DFT results

According to HSE06 ΔSCF on r2SCAN geometries, a Ga atom (neighbours O at 1.83, 1.84, 1.85 and 1.97 Å; nearest metal In at 2.90 Å) in amorphous In-Ga-Zn oxide (In:Ga:Zn = 2:1:2) (defect-free, quenched sample 3) (remark: not checked against measurements; a learned potential made the glass) has a core-level Ga 2p binding-energy shift (relative to its element's mean in the defect-free film) of -0.19 eV.